[PBE0] ZrGeSi2O8 in P3m1: computed band gap = 6.59 eV
[HSEsol] BiNbO4 in Cmmm: computed band gap = 2.34 eV [measured: BiNbO4 (phase not stated): band gap 2.6 eV]
[PET-OMat-S (machine-learned potential)] Ag4PdNiSn2 in P-4m2 (remark: doubtful: it relaxed to a cell whose proportions differ from the given one's by over 8%; without LO-TO splitting): highest zone-center phonon = 173 cm-1
[PET-OMAD-S (machine-learned potential)] InGa2Sb2As in I-4m2: shear modulus (Hill average) = 22.68 GPa, Young's modulus (Hill average) = 59.00 GPa, elastic constant C11 = 84.56 GPa, elastic constant C12 = 23.40 GPa, elastic constant C13 = 39.24 GPa, elastic constant C33 = 71.00 GPa
[LDA (VWN)] SbO2F in P4/mmm: density of states within about 0.2 eV of the Fermi level = 0.126 states/eV per atom
[MS2] CuO, sheet, on the lattice of SnO: work function = 4.53 eV
[r²SCAN] SrAlGeH in P3m1: electron effective mass = 0.34 m_e
[HSE06] ordered Mg0.5Cd0.5F2 in Cmmm, biaxial ε∥ = -3%, (010) plane: computed smallest direct gap = 6.820 eV
[SevenNet-l3i5 (machine-learned potential)] WO3 in Pm-3m, -3% strain applied along the [001] axis (remark: without LO-TO splitting): highest zone-center phonon = 735 cm-1
[PBEsol] W2MoSi6 in C2/m, biaxial ε∥ = -1%, (001) plane: volume = 13.2 Å³/atom
[PBE+D3(BJ)] CaSe2 in I4/mmm, +3% uniaxial strain along [001], other dimensions held (remark: without LO-TO splitting): highest zone-center phonon = 249 cm-1
[PBEsol] ScAuO2 in R-3m, at 10 GPa: shear modulus (Hill average) = 38.49 GPa, Young's modulus (Hill average) = 108.3 GPa, elastic constant C11 = 258.2 GPa, elastic constant C12 = 111.0 GPa, elastic constant C13 = 158.7 GPa
[HSE06] ordered K1.5Li0.5O in Pn-3m: computed smallest direct gap = 2.957 eV
[PBE] YLaCl6 in P-6, biaxial ε∥ = +3%, (0001) plane: volume = 26.5 Å³/atom
[PBEsol] AuCu5Sn4Bi2 in Cm, biaxial ε∥ = -0.75%, (001) plane: density of states within about 0.4 eV of the Fermi level = 0.372 states/eV per atom, mean in-plane stress, positive in tension = -1.192 GPa
[GFN1-xTB (tight binding)] ordered Ge0.9Si0.1 in R3m: shear modulus (Hill average) = 34.55 GPa, Young's modulus (Hill average) = 88.87 GPa, elastic constant C11 = 119.6 GPa, elastic constant C12 = 46.63 GPa, elastic constant C13 = 41.72 GPa, elastic constant C33 = 124.4 GPa